First-principles data

interstitial O in amorphous In-Ga-Zn oxide (In:Ga:Zn = 3:2:1), at a site where it rests at charge 0 as a peroxide ion, with O bonded to In at 2.28 Å, In at 2.43 Å, In at 2.49 Å, and O bonded to In at 2.14 Å, In at 2.20 Å, In at 2.43 Å by HSE06 (relaxed in HSE06) (remark: a learned potential made the glass; not checked against measurements, and a related check on crystals missed; one site in one model) -> transition level above valence band (0/-2) 1.09 eV
anatase (TiO₂), Y–Al defect pair (YTi–AlTi), lowest-energy configuration for each charge state by DD-r2SCAN (remark: its two charges lie on unlike sites or axes; not checked against measurements) -> transition level above valence band (0/-2) 1.34 eV, pressure coefficient of the transition level's height above the valence band (0/-2) -8 meV/GPa, pressure coefficient of the transition level's depth below the conduction band (0/-2) 6 meV/GPa
zinc-blende ZnTe, substitutional Fe on the Zn site (FeZn), μ_tot(q = 0) = 4 μB, μ_tot(q = -1) = 3 μB by HSE -> transition level above valence band (0/-1) 1.82 eV, transition level below conduction band (0/-1) 0.42 eV
C-type La₂O₃, substitutional Ag on the La site (AgLa), substitutional on Wyckoff letter d (multiplicity 24), surrounded by 6 oxygen atoms averaging 2.45 Å away by r2SCAN with HSE06 band edges (remark: less sure for a partly filled d or f shell; r2SCAN misplaces the host's 4f levels; a charge may not be stable; the host's gap may be too narrow) -> transition level above valence band (0/-1) 1.73 eV, transition level below conduction band (0/-1) 3.19 eV, transition level above valence band (-1/-2) 1.90 eV, transition level below conduction band (-1/-2) 3.02 eV
zinc-blende GaP, substitutional As on the Ga site (AsGa), lowest-energy configuration for each charge state by DD-r2SCAN (remark: not checked against measurements) -> transition level above valence band (+1/0) 1.18 eV, pressure coefficient of the transition level's height above the valence band (+1/0) 17 meV/GPa, pressure coefficient of the transition level's depth below the conduction band (+1/0) -35 meV/GPa
zinc-blende GaAs (#216), substitutional Mo on the Ga site (MoGa), lowest-energy configuration for each charge state by DD-r2SCAN (remark: the spin is unsure) -> transition level above valence band (+1/0) 0.88 eV, pressure coefficient of the transition level's height above the valence band (+1/0) -14 meV/GPa, pressure coefficient of the transition level's depth below the conduction band (+1/0) 128 meV/GPa
HfSiO₄ (#141), interstitial Co (Coᵢ) by r2SCAN with HSE06 band edges (remark: a lower state may be missing; less sure for a partly filled d or f shell; the host's gap may be too narrow) -> transition level above valence band (+2/+1) 2.84 eV, transition level below conduction band (+2/+1) 4.41 eV, transition level above valence band (+1/0) 5.22 eV, transition level below conduction band (+1/0) 2.02 eV, transition level above valence band (0/-1) 5.52 eV, transition level below conduction band (0/-1) 1.73 eV
PbZrO3 (Pbam), Ge on Pb's site, on the 4g site with 4 O neighbours at a mean 2.50 Å by r2SCAN with HSE06 band edges (remark: a charge may not be stable; the host's gap is unsure) -> transition level above valence band (0/-2) 3.73 eV, transition level below conduction band (0/-2) 0.13 eV
an extra Co atom in amorphous Y2O3, mean over cells' lowest sites by r²SCAN (remark: not checked against measurements; a learned potential made the glass) -> transition level above valence band (+3/+2) 0.98 eV, transition level above valence band (+2/+1) 2.00 eV, transition level above valence band (+1/0) 3.20 eV
wurtzite AlN (#186), vacancy–Ga defect pair (VAl–GaAl), μ_tot(q = 0) = 3 μB, μ_tot(q = -1) = 2 μB by DD-r2SCAN -> transition level above valence band (0/-1) 2.50 eV, transition level below conduction band (0/-1) 4.15 eV
m-HfO₂, interstitial W (Wᵢ) by G₀W₀@r2SCAN + r2SCAN relaxation energies (remark: a lower state may be missing; spin-orbit coupling matters here, and is left out; less sure for a partly filled d or f shell; a charge may not be stable; the host's gap may be too narrow; not converged with the cell's size; not checked against measurements) -> transition level above valence band (-1/-2) 5.26 eV
Lu on Mo's site in free-standing monolayer 2H-MoS2 by dielectric-dependent range-separated hybrid r2SCAN (remark: such values missed their lab check) -> transition level above valence band (+1/0) 0.26 eV, transition level below conduction band (+1/0) 2.49 eV, transition level relative to the vacuum level (+1/0) -6.40 eV, transition level above valence band (0/-1) 1.29 eV, transition level below conduction band (0/-1) 1.46 eV, transition level relative to the vacuum level (0/-1) -5.37 eV
β-Si₃N₄ (#176), vacancy–Hf defect pair (VN–HfSi), N site in a shell of 3 Si, mean radius 1.73 Å, charge states +2 and +1 with net moments of 1 μB and 0 μB respectively by r²SCAN (remark: one charge is never the lowest (negative U); one charge would lose its carrier to a band; this method missed its lab check) -> transition level above valence band (+2/+1) -0.44 eV, transition level below conduction band (+2/+1) 5.42 eV
Mg₃CdTe₄ (#215), substitutional Ta on the Cd site (TaCd), alloy with ordered site occupancies by DD-RSH-CAM (remark: spin-orbit coupling matters here, and is left out; less sure for a partly filled d or f shell; a charge may not be stable) -> transition level above valence band (+3/+2) 0.25 eV, transition level below conduction band (+3/+2) 3.11 eV
wurtzite CdSe (P63mc), Te on Se's site by DD-RSH-CAM (remark: spin-orbit coupling matters here, and is left out; a charge may not be stable) -> transition level above valence band (+2/0) 0.04 eV, transition level below conduction band (+2/0) 2.07 eV
substitutional N on the Te sublattice next to an adjacent V_Te in the same Te sublayer of unsupported monolayer 2H-MoTe₂ by dielectric-dependent range-separated hybrid r2SCAN (remark: a charge is only barely stable; such values missed their lab check) -> transition level above valence band (+1/0) 0.11 eV, transition level below conduction band (+1/0) 1.79 eV, transition level relative to the vacuum level (+1/0) -5.29 eV
MgZn₃Se₄ (#215), substitutional Ag on the Mg site (AgMg), alloy with ordered site occupancies by r2SCAN with HSE06 band edges + a polaron self-interaction correction (remark: less sure for a partly filled d or f shell; may be too deep; the host's gap may be too narrow; this method missed its lab check) -> transition level above valence band (0/-1) 0.93 eV, transition level below conduction band (0/-1) 1.71 eV
neighbouring Nb_W + F_Se defect pair in a free-standing 2H-WSe₂ monolayer by HSE (remark: such values missed their lab check) -> transition level above valence band (0/-1) 1.82 eV, transition level below conduction band (0/-1) 0.25 eV, transition level relative to the vacuum level (0/-1) -3.65 eV
4H-SiC, substitutional vanadium on the Si site adjacent to substitutional Be on the Si site, lowest-energy configuration for each charge state by r²SCAN (remark: not checked against measurements) -> transition level above valence band (0/-1) 0.36 eV, pressure coefficient of the transition level's height above the valence band (0/-1) -2 meV/GPa, pressure coefficient of the transition level's depth below the conduction band (0/-1) 4 meV/GPa
ceria (CeO2) (Fm-3m), interstitial Ni by HSE (remark: a lower state may be missing; less sure for a partly filled d or f shell; r2SCAN misplaces the host's 4f levels; the host's gap may be too narrow; this method missed its lab check) -> transition level above valence band (+2/+1) 2.62 eV, transition level below conduction band (+2/+1) 1.01 eV, transition level above valence band (+1/0) 3.24 eV, transition level below conduction band (+1/0) 0.39 eV
beta-Ga₂O₃, vacancy–Ca defect pair (VO–CaGa), Ga site with 6 O neighbours at a mean 2.00 Å and O site with 3 Ga neighbours at a mean 1.87 Å, magnetic moment 1 μ_B at q = 0 and 0 μ_B at q = -1, metastable configuration at q = 0 by r²SCAN (remark: one charge is never the lowest (negative U); this method missed its lab check) -> transition level above valence band (0/-1) 1.38 eV, transition level below conduction band (0/-1) 1.64 eV
diamond-cubic Ge (Fd-3m), As on Ge's site next to As on Ge's site, in its lowest form at each charge by HSE (remark: the pair may not be bound) -> transition level above valence band (+1/0) 0.45 eV, pressure coefficient of the transition level's height above the valence band (+1/0) -13 meV/GPa, pressure coefficient of the transition level's depth below the conduction band (+1/0) 64 meV/GPa
an extra Rh atom in phosphosilicate glass with one P to eight Si, mean over cells' lowest sites by r2SCAN+rVV10 on r2SCAN geometries (remark: not checked against measurements; the glass is a bond-switching model; inside a band) -> transition level above valence band (+3/+2) -1.03 eV
luzonite Ga₃AlAs₄ (#215), substitutional Ta on the Al site (TaAl), alloy with ordered site occupancies by G₀W₀@r2SCAN + r2SCAN relaxation energies (remark: spin-orbit coupling matters here, and is left out; less sure for a partly filled d or f shell; not converged with the cell's size; not checked against measurements) -> transition level above valence band (+2/+1) 0.47 eV
α-Al₂O₃ (#167), substitutional As on the O site (AsO), μ_tot(q = +4) = 1 μB, μ_tot(q = +3) = 0 μB by r²SCAN (remark: it has rearranged away from the named sites; an unsure charge correction; this method missed its lab check) -> transition level above valence band (+4/+3) 2.25 eV, transition level below conduction band (+4/+3) 4.90 eV
c-Si, substitutional Tc (TcSi), μ_tot(q = 0) = 1 μB, μ_tot(q = -1) = 0 μB by HSE -> transition level above valence band (0/-1) 0.47 eV, transition level below conduction band (0/-1) 0.67 eV; vs experimental value: Si (Fd-3m): defect level below the conduction band 0.07 eV (for Tc, acceptor)
sinoite (Si₂N₂O), substitutional Sb on the Si site (SbSi), M_tot = 1 μ_B at q = -2, M_tot = 0 μ_B at q = -3, metastable state at q = -3 by HSE (remark: one charge is never the lowest (negative U); the same atoms are lower as another defect) -> transition level above valence band (-2/-3) 5.55 eV, transition level below conduction band (-2/-3) 1.04 eV
cubic Sc2O3 (Ia-3), Al on Sc's site next to F on O's site, in its lowest form at each charge by HSE (remark: not checked against measurements) -> transition level above valence band (+1/0) 5.35 eV, pressure coefficient of the transition level's height above the valence band (+1/0) 7 meV/GPa, pressure coefficient of the transition level's depth below the conduction band (+1/0) 1 meV/GPa
YAG (Y3Al5O12) (Ia-3d), Cu on Al's site, on the 16a site with 6 O neighbours at a mean 1.92 Å by HSE (remark: less sure for a partly filled d or f shell; the host's gap may be too narrow; this method missed its lab check) -> transition level above valence band (+1/0) 0.34 eV, transition level below conduction band (+1/0) 5.95 eV, transition level above valence band (0/-1) 2.47 eV, transition level below conduction band (0/-1) 3.81 eV, transition level above valence band (-1/-2) 5.15 eV, transition level below conduction band (-1/-2) 1.14 eV
an extra Co atom in amorphous sp²-bonded BN, mean over cells' lowest sites by PBEsol on r2SCAN geometries (remark: not checked against measurements; the glass is a bond-switching model) -> transition level above valence band (+2/+1) 0.22 eV
InAl₇N₈ (#8), substitutional Ba on the Al site (BaAl), ordered compound, not a random alloy, Wyckoff site 2a, 4 × N at d_avg = 1.91 Å by HSE (remark: the host's gap may be too narrow; not checked against measurements) -> transition level above valence band (0/-1) 1.35 eV, transition level below conduction band (0/-1) 3.19 eV
low quartz (SiO₂), Zr–Sn defect pair (ZrSi–SnSi), lowest-energy configuration for each charge state by HSE (remark: the pair may not be bound; not checked against measurements) -> transition level above valence band (+1/0) 0.39 eV, pressure coefficient of the transition level's height above the valence band (+1/0) 150 meV/GPa, pressure coefficient of the transition level's depth below the conduction band (+1/0) -45 meV/GPa